DFT results

According to r2SCAN+rVV10, monoclinic C$_{5}$H$_{4}$IN$_{2}$O$_{2}$Rh (P2$_{1}$/c) has a heat of formation of -0.25 eV per atom.
According to r2SCAN, orthorhombic Mg$_{2}$Ag$_{7}$Sn$_{2}$Bi (Cmmm) has a heat of formation of 0.02 eV per atom.
At the r2SCAN level, tetragonal ScHf$_{3}$As$_{4}$ (I4/mmm) shows a heat of formation of -1.22 eV per atom.
According to r2SCAN, orthorhombic Ca$_{7}$Rh$_{20}$B$_{14}$ (Fmmm) has a heat of formation of -0.69 eV per atom.
At the r2SCAN level, tetragonal MgWNi$_{6}$ (P4/mmm) shows a heat of formation of -0.10 eV per atom.
According to r2SCAN+rVV10, GaHCl2 (C2/c) has a heat of formation of -0.92 eV per atom.
According to r2SCAN, tetragonal Ti$_{4}$Co$_{5}$Ni (P4/mmm) has a heat of formation of -0.30 eV per atom.
At the r2SCAN+rVV10 level, triclinic C$_{17}$H$_{14}$O$_{6}$S (P$\bar{1}$) shows a heat of formation of -0.28 eV per atom.
At the r2SCAN level, tetragonal ScPt$_{2}$Zn (P4/mmm) shows a heat of formation of -1.03 eV per atom.
At the r2SCAN level, tetragonal LaMnGa$_{3}$ (I$\bar{4}$m2) shows a heat of formation of -0.58 eV per atom.
At the r2SCAN level, CaScNi2Si4 (Amm2) shows a heat of formation of -0.68 eV per atom.
At the r2SCAN+rVV10 level, AgMnTe2 (P1) shows a heat of formation of -0.26 eV per atom.
According to r2SCAN+rVV10, orthorhombic Cu$_{2}$SnTe$_{3}$ (Imm2) has a heat of formation of -0.15 eV per atom. When Cu2SnTe3 (phase not stated) is measured, the formation enthalpy is -118.7 kJ/mol (298 K, EMF).
At the r2SCAN+rVV10 level, C22H12MnO8 (P-1) shows a heat of formation of -0.41 eV per atom.
At the r2SCAN level, tetragonal Ba$_{2}$Pt$_{4}$ZnIn$_{3}$ (P$\bar{4}$m2) shows a heat of formation of -0.75 eV per atom.
According to r2SCAN, Ag5SbSe4 (Immm) has a heat of formation of -0.09 eV per atom.
According to r2SCAN, tetragonal NaTbF$_{4}$ (I4$_{1}$/amd) has a heat of formation of -4.01 eV per atom.
At the r2SCAN level, triclinic MgSnP$_{2}$O$_{7}$ (P$\bar{1}$) shows a heat of formation of -2.36 eV per atom.
At the r2SCAN level, Sc3Zr3RuBi2 (P-62m) shows a heat of formation of -0.47 eV per atom.
According to r2SCAN+rVV10, triclinic C$_{22}$H$_{26}$N$_{4}$O$_{2}$S$_{2}$ (P$\bar{1}$) has a heat of formation of -0.15 eV per atom.
At the r2SCAN level, Ra2CaPuO6 (C2/m) shows a heat of formation of -3.06 eV per atom.
At the r2SCAN level, tetragonal LaPt$_{2}$In$_{7}$ (I4/mmm) shows a heat of formation of -0.62 eV per atom.
At the r2SCAN level, hexagonal HfFeSb (P$\bar{6}$2m) shows a heat of formation of -0.26 eV per atom.
At the r2SCAN+U level, orthorhombic Mg$_{3}$MnO$_{4}$ (Cmmm) shows a heat of formation of -2.76 eV per atom.
At the r2SCAN+rVV10 level, orthorhombic BaRhS$_{2}$ (Cmcm) shows a heat of formation of -1.41 eV per atom.
According to r2SCAN, rhombohedral Ca$_{13}$In$_{6}$F$_{43}$ (R3) has a heat of formation of -3.68 eV per atom.
According to r2SCAN, Ni2TaAl (Fm-3m) has a heat of formation of -0.47 eV per atom.
According to r2SCAN+rVV10, AlAsSe4 (C2/c) has a heat of formation of -0.36 eV per atom.
According to r2SCAN, hexagonal ZrCo$_{6}$Ge$_{6}$ (P6/mmm) has a heat of formation of -0.18 eV per atom.
According to r2SCAN+U, tetragonal Bi$_{2}$ZnFeO$_{6}$ (P4mm) has a heat of formation of -1.38 eV per atom.
At the r2SCAN+rVV10 level, tetragonal Cs$_{3}$Ge$_{2}$I$_{7}$ (I4/mmm) shows a heat of formation of -1.07 eV per atom.
According to r2SCAN, orthorhombic Y$_{2}$Ir$_{2}$Al (Immm) has a heat of formation of -1.00 eV per atom.